{"compound": "AsH₃ on p(2×2)-O/Ir(111), 0.25 ML O in fcc hollows", "system": "not dissociated, surface concentration 0.98E14 cm-2", "method": "rev-vdW-DF2", "shortest bond from adsorbate As to surface Ir [Å]": 2.40}